compound & symmetry & theory & formation energy from the elements [eV/atom] \\
\hline
Na3Np4O12 & No. 148 & r2SCAN+U & -2.90 \\